Calculated properties

| Crystal | Space group | Case | Functional | Remark | Result | expt. |
|---|---|---|---|---|---|---|
| LaRhAl4Si2 | P4/mmm | neutral rhodium vacancy, periodic cell with 32 atoms | PBEsol | - | density of states within about 0.4 eV of the Fermi level 0.389 states/eV per atom | - |
| Sr2CdAs2 | Cmc21 | - | HSE06 | - | theoretical widest gap near the Fermi level 1.211 eV; theoretical gap between filled and empty levels 1.211 eV | - |
| Ti3RhCo2Ir6 | P2/m | - | HSE06 | - | theoretical band gap 0.00 eV | - |
| hafnium oxide | Pbcn | - | LDA | - | theoretical smallest direct gap 4.540 eV | HfO2 (phase not stated): smallest direct gap 5.9 eV |
| TiTaMn | - | (110)-oriented film, ~11 Å thick | PBEsol | - | lattice constant a 4.275 Å; lattice constant b 9.511 Å; mean distance to the nearest neighbour 2.496 Å; height between the outermost atoms 8.470 Å | - |
| Cs2TlAs | P21/m | (010) face, 7.5 Å thick film | HSE12s | - | ionization energy 2.58 eV | - |
| Pd8AgZn2 | C2/m | (100) face, 6.5 Å thick film | LDA | doubtful: the average over energy may be far from the value at the Fermi level itself, and can even change the other way | density of states within about 0.2 eV of the Fermi level 0.936 states/eV per atom | - |
| TiNb2Ge2 | P4/mbm | - | rVV10 | - | theoretical band gap 0.00 eV | - |